Computed values

Q: What does Boltzmann equation in PET-MAD, on a structure that the potential relaxed and DFT didn't give for CaCo2O4 in P21/m (temperature: 300)?
A: The Tr(κ_L)/3 at 300 K (BTE, ML interatomic potential) is 26.57 W/m-K, the BTE-calculated κ_latt in the direction of easiest heat flow at 300 K (ML interatomic potential) is 34.75 W/m-K, the κ_L along the lowest-κ direction at 300 K (MLIP, BTE) is 12.77 W/m-K, the lattice thermal conductivity anisotropy ratio κ_max/κ_min at 300 K (BTE, machine-learned potential) is 2.72, the average isotopically pure lattice thermal conductivity at 300 K (BTE, machine-learning potential) is 26.95 W/m-K and the avg. phonon linewidth/frequency (300 K, BTE, ML potential) is 0.56 %.

Q: What does Boltzmann equation in PET-MAD, on a structure that the potential relaxed and DFT didn't give for cesium thallium bismuth telluride (Cs2TlBiTe3) in P213 (temperature: 300)?
A: The Tr(κ_L)/3 at 300 K (BTE, ML interatomic potential) is 0.25 W/m-K, the BTE-calculated κ_latt in the direction of easiest heat flow at 300 K (ML interatomic potential) is 0.25 W/m-K, the κ_L along the lowest-κ direction at 300 K (MLIP, BTE) is 0.25 W/m-K, the lattice thermal conductivity anisotropy ratio κ_max/κ_min at 300 K (BTE, machine-learned potential) is 1.00, the average isotopically pure lattice thermal conductivity at 300 K (BTE, machine-learning potential) is 0.25 W/m-K and the avg. phonon linewidth/frequency (300 K, BTE, ML potential) is 5.36 %.

Q: What does Boltzmann equation in PET-MAD, on a structure that the potential relaxed and DFT didn't give for Sr6Cu2O9 in Pbam (temperature: 300)?
A: The Tr(κ_L)/3 at 300 K (BTE, ML interatomic potential) is 3.40 W/m-K, the BTE-calculated κ_latt in the direction of easiest heat flow at 300 K (ML interatomic potential) is 3.72 W/m-K, the κ_L along the lowest-κ direction at 300 K (MLIP, BTE) is 3.18 W/m-K, the lattice thermal conductivity anisotropy ratio κ_max/κ_min at 300 K (BTE, machine-learned potential) is 1.17, the average isotopically pure lattice thermal conductivity at 300 K (BTE, machine-learning potential) is 3.42 W/m-K and the avg. phonon linewidth/frequency (300 K, BTE, ML potential) is 3.51 %.

Q: What does Boltzmann equation in PET-MAD, on a structure that the potential relaxed and DFT didn't give for BeB2O4 in I-4 (temperature: 300)?
A: The Tr(κ_L)/3 at 300 K (BTE, ML interatomic potential) is 142.57 W/m-K, the BTE-calculated κ_latt in the direction of easiest heat flow at 300 K (ML interatomic potential) is 160.47 W/m-K, the κ_L along the lowest-κ direction at 300 K (MLIP, BTE) is 133.62 W/m-K, the lattice thermal conductivity anisotropy ratio κ_max/κ_min at 300 K (BTE, machine-learned potential) is 1.20, the average isotopically pure lattice thermal conductivity at 300 K (BTE, machine-learning potential) is 147.84 W/m-K and the avg. phonon linewidth/frequency (300 K, BTE, ML potential) is 0.21 %.

Task: estimate the Boltzmann equation in PET-MAD, on a structure that the potential relaxed and DFT didn't result for GeSi4C5 in I-4 (temperature: 300).
Answer: Tr(κ_L)/3 at 300 K (BTE, ML interatomic potential) 171.75 W/m-K, BTE-calculated κ_latt in the direction of easiest heat flow at 300 K (ML interatomic potential) 175.27 W/m-K, κ_L along the lowest-κ direction at 300 K (MLIP, BTE) 164.71 W/m-K, lattice thermal conductivity anisotropy ratio κ_max/κ_min at 300 K (BTE, machine-learned potential) 1.06, average isotopically pure lattice thermal conductivity at 300 K (BTE, machine-learning potential) 207.69 W/m-K and avg. phonon linewidth/frequency (300 K, BTE, ML potential) 0.19 %

When CuAlO2 (delafossite, R-3m) is measured, the thermal conductivity is 3.5 W/(m K) (298 K, bulk material).
Task: estimate the Boltzmann equation in PET-MAD, on a structure that the potential relaxed and DFT didn't result for CuAlO2 in P63/mmc (temperature: 300, grain: 20).
Answer: Tr(κ_L)/3 at 300 K (BTE, ML interatomic potential) 61.31 W/m-K, BTE-calculated κ_latt in the direction of easiest heat flow at 300 K (ML interatomic potential) 74.66 W/m-K, κ_L along the lowest-κ direction at 300 K (MLIP, BTE) 54.64 W/m-K, lattice thermal conductivity anisotropy ratio κ_max/κ_min at 300 K (BTE, machine-learned potential) 1.37, average isotopically pure lattice thermal conductivity at 300 K (BTE, machine-learning potential) 62.94 W/m-K and avg. phonon linewidth/frequency (300 K, BTE, ML potential) 1.34 %

Q: What does Boltzmann equation in PET-OMat, on a structure that the potential relaxed and DFT didn't give for MgNiGe2O6 in R3 (temperature: 300)?
A: The Tr(κ_L)/3 at 300 K (BTE, ML interatomic potential) is 11.61 W/m-K, the BTE-calculated κ_latt in the direction of easiest heat flow at 300 K (ML interatomic potential) is 12.21 W/m-K, the κ_L along the lowest-κ direction at 300 K (MLIP, BTE) is 10.41 W/m-K, the lattice thermal conductivity anisotropy ratio κ_max/κ_min at 300 K (BTE, machine-learned potential) is 1.17, the average isotopically pure lattice thermal conductivity at 300 K (BTE, machine-learning potential) is 11.84 W/m-K and the avg. phonon linewidth/frequency (300 K, BTE, ML potential) is 1.48 %.

Task: estimate the Boltzmann equation in PET-MAD, on a structure that the potential relaxed and DFT didn't result for hafnium zirconium nitride (Hf2ZrN4) in R-3m (temperature: 300).
Answer: Tr(κ_L)/3 at 300 K (BTE, ML interatomic potential) 5.03 W/m-K, BTE-calculated κ_latt in the direction of easiest heat flow at 300 K (ML interatomic potential) 5.37 W/m-K, κ_L along the lowest-κ direction at 300 K (MLIP, BTE) 4.33 W/m-K, lattice thermal conductivity anisotropy ratio κ_max/κ_min at 300 K (BTE, machine-learned potential) 1.24, average isotopically pure lattice thermal conductivity at 300 K (BTE, machine-learning potential) 5.04 W/m-K and avg. phonon linewidth/frequency (300 K, BTE, ML potential) 4.41 %

Q: What does Boltzmann equation in PET-MAD, on a structure that the potential relaxed and DFT didn't give for TlBi3HfSi3O13 in P63 (temperature: 300)?
A: The Tr(κ_L)/3 at 300 K (BTE, ML interatomic potential) is 1.01 W/m-K, the BTE-calculated κ_latt in the direction of easiest heat flow at 300 K (ML interatomic potential) is 1.66 W/m-K, the κ_L along the lowest-κ direction at 300 K (MLIP, BTE) is 0.69 W/m-K, the lattice thermal conductivity anisotropy ratio κ_max/κ_min at 300 K (BTE, machine-learned potential) is 2.42, the average isotopically pure lattice thermal conductivity at 300 K (BTE, machine-learning potential) is 1.01 W/m-K and the avg. phonon linewidth/frequency (300 K, BTE, ML potential) is 3.31 %.

Task: estimate the Boltzmann equation in PET-MAD, on a structure that the potential relaxed and DFT didn't result for MgAlBO4 in Pnma (temperature: 300).
Answer: Tr(κ_L)/3 at 300 K (BTE, ML interatomic potential) 18.18 W/m-K, BTE-calculated κ_latt in the direction of easiest heat flow at 300 K (ML interatomic potential) 21.83 W/m-K, κ_L along the lowest-κ direction at 300 K (MLIP, BTE) 11.68 W/m-K, lattice thermal conductivity anisotropy ratio κ_max/κ_min at 300 K (BTE, machine-learned potential) 1.87, average isotopically pure lattice thermal conductivity at 300 K (BTE, machine-learning potential) 18.52 W/m-K and avg. phonon linewidth/frequency (300 K, BTE, ML potential) 0.99 %

Q: What does Boltzmann equation in PET-MAD, on a structure that the potential relaxed and DFT didn't give for In3AsP2 in Imm2 (temperature: 300)?
A: The Tr(κ_L)/3 at 300 K (BTE, ML interatomic potential) is 36.20 W/m-K, the BTE-calculated κ_latt in the direction of easiest heat flow at 300 K (ML interatomic potential) is 38.18 W/m-K, the κ_L along the lowest-κ direction at 300 K (MLIP, BTE) is 35.00 W/m-K, the lattice thermal conductivity anisotropy ratio κ_max/κ_min at 300 K (BTE, machine-learned potential) is 1.09, the average isotopically pure lattice thermal conductivity at 300 K (BTE, machine-learning potential) is 36.29 W/m-K and the avg. phonon linewidth/frequency (300 K, BTE, ML potential) is 0.77 %.

Q: What does Boltzmann equation in PET-MAD, on a structure that the potential relaxed and DFT didn't give for Y5Ni4AuSnSb4 in I-4 (temperature: 300)?
A: The Tr(κ_L)/3 at 300 K (BTE, ML interatomic potential) is 2.81 W/m-K, the BTE-calculated κ_latt in the direction of easiest heat flow at 300 K (ML interatomic potential) is 3.05 W/m-K, the κ_L along the lowest-κ direction at 300 K (MLIP, BTE) is 2.69 W/m-K, the lattice thermal conductivity anisotropy ratio κ_max/κ_min at 300 K (BTE, machine-learned potential) is 1.13, the average isotopically pure lattice thermal conductivity at 300 K (BTE, machine-learning potential) is 2.83 W/m-K and the avg. phonon linewidth/frequency (300 K, BTE, ML potential) is 1.10 %.

Task: estimate the Boltzmann equation in PET-MAD, on a structure that the potential relaxed and DFT didn't result for lithium vanadyl silicate in P4/nmm (temperature: 300).
Answer: Tr(κ_L)/3 at 300 K (BTE, ML interatomic potential) 3.47 W/m-K, BTE-calculated κ_latt in the direction of easiest heat flow at 300 K (ML interatomic potential) 3.94 W/m-K, κ_L along the lowest-κ direction at 300 K (MLIP, BTE) 2.53 W/m-K, lattice thermal conductivity anisotropy ratio κ_max/κ_min at 300 K (BTE, machine-learned potential) 1.56, average isotopically pure lattice thermal conductivity at 300 K (BTE, machine-learning potential) 3.49 W/m-K and avg. phonon linewidth/frequency (300 K, BTE, ML potential) 7.84 %

Q: What does Boltzmann equation in PET-MAD, on a structure that the potential relaxed and DFT didn't give for MoGeAs in Cm (temperature: 300)?
A: The Tr(κ_L)/3 at 300 K (BTE, ML interatomic potential) is 12.34 W/m-K, the BTE-calculated κ_latt in the direction of easiest heat flow at 300 K (ML interatomic potential) is 12.81 W/m-K, the κ_L along the lowest-κ direction at 300 K (MLIP, BTE) is 11.78 W/m-K, the lattice thermal conductivity anisotropy ratio κ_max/κ_min at 300 K (BTE, machine-learned potential) is 1.09, the average isotopically pure lattice thermal conductivity at 300 K (BTE, machine-learning potential) is 13.14 W/m-K and the avg. phonon linewidth/frequency (300 K, BTE, ML potential) is 0.50 %.

Task: estimate the Boltzmann equation in PET-MAD, on a structure that the potential relaxed and DFT didn't result for Be3PoTe2 in P3m1 (temperature: 300).
Answer: Tr(κ_L)/3 at 300 K (BTE, ML interatomic potential) 39.00 W/m-K, BTE-calculated κ_latt in the direction of easiest heat flow at 300 K (ML interatomic potential) 44.45 W/m-K, κ_L along the lowest-κ direction at 300 K (MLIP, BTE) 28.09 W/m-K, lattice thermal conductivity anisotropy ratio κ_max/κ_min at 300 K (BTE, machine-learned potential) 1.58, average isotopically pure lattice thermal conductivity at 300 K (BTE, machine-learning potential) 49.28 W/m-K and avg. phonon linewidth/frequency (300 K, BTE, ML potential) 0.40 %

Q: What does Boltzmann equation in PET-MAD, on a structure that the potential relaxed and DFT didn't give for Mg3ZnO4 in Pm-3m (temperature: 300)?
A: The Tr(κ_L)/3 at 300 K (BTE, ML interatomic potential) is 19.29 W/m-K, the BTE-calculated κ_latt in the direction of easiest heat flow at 300 K (ML interatomic potential) is 19.29 W/m-K, the κ_L along the lowest-κ direction at 300 K (MLIP, BTE) is 19.29 W/m-K, the lattice thermal conductivity anisotropy ratio κ_max/κ_min at 300 K (BTE, machine-learned potential) is 1.00, the average isotopically pure lattice thermal conductivity at 300 K (BTE, machine-learning potential) is 20.03 W/m-K and the avg. phonon linewidth/frequency (300 K, BTE, ML potential) is 1.68 %.

Task: estimate the Boltzmann equation in PET-MAD, on a structure that the potential relaxed and DFT didn't result for lanthanum zinc platinum oxide (La2ZnPtO6) in P21/c (temperature: 300).
Answer: Tr(κ_L)/3 at 300 K (BTE, ML interatomic potential) 3.68 W/m-K, BTE-calculated κ_latt in the direction of easiest heat flow at 300 K (ML interatomic potential) 4.24 W/m-K, κ_L along the lowest-κ direction at 300 K (MLIP, BTE) 3.34 W/m-K, lattice thermal conductivity anisotropy ratio κ_max/κ_min at 300 K (BTE, machine-learned potential) 1.27, average isotopically pure lattice thermal conductivity at 300 K (BTE, machine-learning potential) 3.69 W/m-K and avg. phonon linewidth/frequency (300 K, BTE, ML potential) 3.06 %

Q: What does Boltzmann equation in PET-MAD, on a structure that the potential relaxed and DFT didn't give for HgGa2SnAs4 in I-42m (temperature: 300, grain: 50)?
A: The Tr(κ_L)/3 at 300 K (BTE, ML interatomic potential) is 5.94 W/m-K, the BTE-calculated κ_latt in the direction of easiest heat flow at 300 K (ML interatomic potential) is 6.32 W/m-K, the κ_L along the lowest-κ direction at 300 K (MLIP, BTE) is 5.19 W/m-K, the lattice thermal conductivity anisotropy ratio κ_max/κ_min at 300 K (BTE, machine-learned potential) is 1.22, the average isotopically pure lattice thermal conductivity at 300 K (BTE, machine-learning potential) is 6.00 W/m-K and the avg. phonon linewidth/frequency (300 K, BTE, ML potential) is 1.21 %.

Task: estimate the Boltzmann equation in PET-OMat, on a structure that the potential relaxed and DFT didn't result for magnesium vanadium oxide (MgVO2) in P4/mmm (temperature: 300).
Answer: Tr(κ_L)/3 at 300 K (BTE, ML interatomic potential) 26.02 W/m-K, BTE-calculated κ_latt in the direction of easiest heat flow at 300 K (ML interatomic potential) 27.31 W/m-K, κ_L along the lowest-κ direction at 300 K (MLIP, BTE) 23.46 W/m-K, lattice thermal conductivity anisotropy ratio κ_max/κ_min at 300 K (BTE, machine-learned potential) 1.16, average isotopically pure lattice thermal conductivity at 300 K (BTE, machine-learning potential) 26.74 W/m-K and avg. phonon linewidth/frequency (300 K, BTE, ML potential) 1.15 %

Q: What does Boltzmann equation in PET-MAD, on a structure that the potential relaxed and DFT didn't give for magnesium platinum oxide (MgPt3O6) in Cmmm (temperature: 300)?
A: The Tr(κ_L)/3 at 300 K (BTE, ML interatomic potential) is 27.47 W/m-K, the BTE-calculated κ_latt in the direction of easiest heat flow at 300 K (ML interatomic potential) is 36.53 W/m-K, the κ_L along the lowest-κ direction at 300 K (MLIP, BTE) is 17.54 W/m-K, the lattice thermal conductivity anisotropy ratio κ_max/κ_min at 300 K (BTE, machine-learned potential) is 2.08, the average isotopically pure lattice thermal conductivity at 300 K (BTE, machine-learning potential) is 27.77 W/m-K and the avg. phonon linewidth/frequency (300 K, BTE, ML potential) is 1.32 %.

Task: estimate the Boltzmann equation in PET-MAD, on a structure that the potential relaxed and DFT didn't result for Tl2Pd5Se6 in P42/mnm (temperature: 300) (remark: without scattering by electrons; metallic, and in good metals electrons carry most of the heat; the lattice part leaves out scattering by electrons, so may be too high).
Answer: Tr(κ_L)/3 at 300 K (BTE, ML interatomic potential) 1.06 W/m-K, BTE-calculated κ_latt in the direction of easiest heat flow at 300 K (ML interatomic potential) 1.06 W/m-K, κ_L along the lowest-κ direction at 300 K (MLIP, BTE) 1.05 W/m-K, lattice thermal conductivity anisotropy ratio κ_max/κ_min at 300 K (BTE, machine-learned potential) 1.01, average isotopically pure lattice thermal conductivity at 300 K (BTE, machine-learning potential) 1.07 W/m-K and lattice contribution to the a-axis thermal conductivity at 300 K (MLFF + BTE) 1.06 W/m-K

Q: What does Boltzmann equation in PET-MAD, on a structure that the potential relaxed and DFT didn't give for sodium gallium tin phosphide (NaGa2SnP3) in P63mc (temperature: 300)?
A: The Tr(κ_L)/3 at 300 K (BTE, ML interatomic potential) is 7.21 W/m-K, the BTE-calculated κ_latt in the direction of easiest heat flow at 300 K (ML interatomic potential) is 10.07 W/m-K, the κ_L along the lowest-κ direction at 300 K (MLIP, BTE) is 1.49 W/m-K, the lattice thermal conductivity anisotropy ratio κ_max/κ_min at 300 K (BTE, machine-learned potential) is 6.73, the average isotopically pure lattice thermal conductivity at 300 K (BTE, machine-learning potential) is 7.62 W/m-K and the avg. phonon linewidth/frequency (300 K, BTE, ML potential) is 1.21 %.

Q: What does Boltzmann equation in PET-MAD, on a structure that the potential relaxed and DFT didn't give for copper beryllium aluminum selenide (CuBe2AlSe4) in I-4 (temperature: 300)?
A: The Tr(κ_L)/3 at 300 K (BTE, ML interatomic potential) is 12.52 W/m-K, the BTE-calculated κ_latt in the direction of easiest heat flow at 300 K (ML interatomic potential) is 12.96 W/m-K, the κ_L along the lowest-κ direction at 300 K (MLIP, BTE) is 11.63 W/m-K, the lattice thermal conductivity anisotropy ratio κ_max/κ_min at 300 K (BTE, machine-learned potential) is 1.11, the average isotopically pure lattice thermal conductivity at 300 K (BTE, machine-learning potential) is 12.90 W/m-K and the avg. phonon linewidth/frequency (300 K, BTE, ML potential) is 0.89 %.

Task: estimate the Boltzmann equation in PET-MAD, on a structure that the potential relaxed and DFT didn't result for calcium niobium oxide (CaNb2O4) in Pmm2 (temperature: 300).
Answer: Tr(κ_L)/3 at 300 K (BTE, ML interatomic potential) 25.49 W/m-K, BTE-calculated κ_latt in the direction of easiest heat flow at 300 K (ML interatomic potential) 39.07 W/m-K, κ_L along the lowest-κ direction at 300 K (MLIP, BTE) 9.66 W/m-K, lattice thermal conductivity anisotropy ratio κ_max/κ_min at 300 K (BTE, machine-learned potential) 4.05, average isotopically pure lattice thermal conductivity at 300 K (BTE, machine-learning potential) 25.83 W/m-K and avg. phonon linewidth/frequency (300 K, BTE, ML potential) 0.67 %

Task: estimate the Boltzmann equation in PET-MAD, on a structure that the potential relaxed and DFT didn't result for Zn2BeS3 in Imm2 (temperature: 300).
Answer: Tr(κ_L)/3 at 300 K (BTE, ML interatomic potential) 20.33 W/m-K, BTE-calculated κ_latt in the direction of easiest heat flow at 300 K (ML interatomic potential) 24.68 W/m-K, κ_L along the lowest-κ direction at 300 K (MLIP, BTE) 17.28 W/m-K, lattice thermal conductivity anisotropy ratio κ_max/κ_min at 300 K (BTE, machine-learned potential) 1.43, average isotopically pure lattice thermal conductivity at 300 K (BTE, machine-learning potential) 21.80 W/m-K and avg. phonon linewidth/frequency (300 K, BTE, ML potential) 0.71 %

Task: estimate the Boltzmann equation in PET-MAD, on a structure that the potential relaxed and DFT didn't result for ordered Ga0.2Al0.8As in I-4m2 (temperature: 300).
Answer: Tr(κ_L)/3 at 300 K (BTE, ML interatomic potential) 42.33 W/m-K, BTE-calculated κ_latt in the direction of easiest heat flow at 300 K (ML interatomic potential) 46.77 W/m-K, κ_L along the lowest-κ direction at 300 K (MLIP, BTE) 33.45 W/m-K, lattice thermal conductivity anisotropy ratio κ_max/κ_min at 300 K (BTE, machine-learned potential) 1.40, average isotopically pure lattice thermal conductivity at 300 K (BTE, machine-learning potential) 42.73 W/m-K and avg. phonon linewidth/frequency (300 K, BTE, ML potential) 0.30 %

Task: estimate the Boltzmann equation in PET-MAD, on a structure that the potential relaxed and DFT didn't result for magnesium beryllium selenide (MgBeSe2) in I-42d (temperature: 300).
Answer: Tr(κ_L)/3 at 300 K (BTE, ML interatomic potential) 20.08 W/m-K, BTE-calculated κ_latt in the direction of easiest heat flow at 300 K (ML interatomic potential) 20.94 W/m-K, κ_L along the lowest-κ direction at 300 K (MLIP, BTE) 18.34 W/m-K, lattice thermal conductivity anisotropy ratio κ_max/κ_min at 300 K (BTE, machine-learned potential) 1.14, average isotopically pure lattice thermal conductivity at 300 K (BTE, machine-learning potential) 22.16 W/m-K and avg. phonon linewidth/frequency (300 K, BTE, ML potential) 0.55 %

Q: What does Boltzmann equation in PET-MAD, on a structure that the potential relaxed and DFT didn't give for silver lanthanum telluride (AgLaTe2) in P21/c (temperature: 300)?
A: The Tr(κ_L)/3 at 300 K (BTE, ML interatomic potential) is 1.04 W/m-K, the BTE-calculated κ_latt in the direction of easiest heat flow at 300 K (ML interatomic potential) is 1.14 W/m-K, the κ_L along the lowest-κ direction at 300 K (MLIP, BTE) is 0.86 W/m-K, the lattice thermal conductivity anisotropy ratio κ_max/κ_min at 300 K (BTE, machine-learned potential) is 1.33, the average isotopically pure lattice thermal conductivity at 300 K (BTE, machine-learning potential) is 1.04 W/m-K and the avg. phonon linewidth/frequency (300 K, BTE, ML potential) is 3.66 %.

Q: What does Boltzmann equation in PET-MAD, on a structure that the potential relaxed and DFT didn't give for platinum tin oxide (Pt3SnO8) in P21/c (temperature: 300)?
A: The Tr(κ_L)/3 at 300 K (BTE, ML interatomic potential) is 24.87 W/m-K, the BTE-calculated κ_latt in the direction of easiest heat flow at 300 K (ML interatomic potential) is 30.02 W/m-K, the κ_L along the lowest-κ direction at 300 K (MLIP, BTE) is 21.14 W/m-K, the lattice thermal conductivity anisotropy ratio κ_max/κ_min at 300 K (BTE, machine-learned potential) is 1.42, the average isotopically pure lattice thermal conductivity at 300 K (BTE, machine-learning potential) is 25.20 W/m-K and the avg. phonon linewidth/frequency (300 K, BTE, ML potential) is 0.63 %.

Q: What does Boltzmann equation in PET-MAD, on a structure that the potential relaxed and DFT didn't give for Fr2Si4O9 in P-1 (temperature: 300)?
A: The Tr(κ_L)/3 at 300 K (BTE, ML interatomic potential) is 0.73 W/m-K, the BTE-calculated κ_latt in the direction of easiest heat flow at 300 K (ML interatomic potential) is 0.98 W/m-K, the κ_L along the lowest-κ direction at 300 K (MLIP, BTE) is 0.32 W/m-K, the lattice thermal conductivity anisotropy ratio κ_max/κ_min at 300 K (BTE, machine-learned potential) is 3.09, the average isotopically pure lattice thermal conductivity at 300 K (BTE, machine-learning potential) is 0.74 W/m-K and the avg. phonon linewidth/frequency (300 K, BTE, ML potential) is 6.32 %.

Q: What does Boltzmann equation in PET-MAD, on a structure that the potential relaxed and DFT didn't give for InGa5N6 in P31m (temperature: 300)?
A: The Tr(κ_L)/3 at 300 K (BTE, ML interatomic potential) is 83.20 W/m-K, the BTE-calculated κ_latt in the direction of easiest heat flow at 300 K (ML interatomic potential) is 89.16 W/m-K, the κ_L along the lowest-κ direction at 300 K (MLIP, BTE) is 80.22 W/m-K, the lattice thermal conductivity anisotropy ratio κ_max/κ_min at 300 K (BTE, machine-learned potential) is 1.11, the average isotopically pure lattice thermal conductivity at 300 K (BTE, machine-learning potential) is 92.04 W/m-K and the avg. phonon linewidth/frequency (300 K, BTE, ML potential) is 0.25 %.

Q: What does Boltzmann equation in PET-MAD, on a structure that the potential relaxed and DFT didn't give for Li8ZrW6N12 in P-31m (temperature: 300)?
A: The Tr(κ_L)/3 at 300 K (BTE, ML interatomic potential) is 32.32 W/m-K, the BTE-calculated κ_latt in the direction of easiest heat flow at 300 K (ML interatomic potential) is 45.88 W/m-K, the κ_L along the lowest-κ direction at 300 K (MLIP, BTE) is 5.18 W/m-K, the lattice thermal conductivity anisotropy ratio κ_max/κ_min at 300 K (BTE, machine-learned potential) is 8.85, the average isotopically pure lattice thermal conductivity at 300 K (BTE, machine-learning potential) is 34.26 W/m-K and the avg. phonon linewidth/frequency (300 K, BTE, ML potential) is 0.47 %.